Simulation summary

pristine Ir(111), band of the Hf-N stretch of N bonded to two C, Hf and Ir (mixed with the skeletal bend at N bonded to two C, Hf and Ir; one mode per cell) at the reacting site after the step Hf(NMe2)4 → Hf(NMe2)3* + NMe2*, simulation cell of 1.0 nm² by rev-vdW-DF2 (remark: the product may have lower forms) -> bond length averaged over the stretching bonds 2.136 Å
PtAl₂ [Fm-3m, cubic], fluorite structure, strained along the (110) plane normal with transverse dimensions clamped by r2SCAN -> bond distance r_Pt–Al (bond with the largest elongation, ε_tensile = 0%) 2.554 Å, bond distance r_Pt–Al (bond with the largest elongation, ε_tensile = 1.2%) 2.569 Å, bond distance r_Pt–Al (bond with the largest elongation, ε_tensile = 3%) 2.593 Å, bond distance r_Pt–Al (bond with the largest elongation, ε_tensile = 6%) 2.635 Å, bond distance r_Pt–Al (bond with the largest elongation, ε_tensile = 9%) 2.682 Å, bond distance r_Pt–Al (bond with the largest elongation, ε_tensile = 12%) 2.732 Å